Simulation summary

According to DFT (r2SCAN), Nb4C3As (space group P63/mmc) has a 400–700 nm absorption cross section per volume of a sphere in water in the small-particle limit of 13 μm²/μm³ and a 700–1350 nm absorption cross section per volume of a sphere in water in the small-particle limit of 3.2 μm²/μm³.